First-principles data

| formula | symmetry | method | remark | energy relative to the composition-weighted average of SiS<sub>2</sub> and SiO<sub>2</sub> in their I-42d forms [meV atom⁻¹] |
|---|---|---|---|---|
| SiSO | I212121 | LDA | doubtful: the cell and its end members may not have kept one structure | 92.94 |